Computed values

* La₂YS₄ (I4̄2d): DFT (r2SCAN) computed E_g 0.0 eV
* TiFe₆Si (P4/mmm): DFT (r2SCAN) net spin moment 1.6 μ_B/atom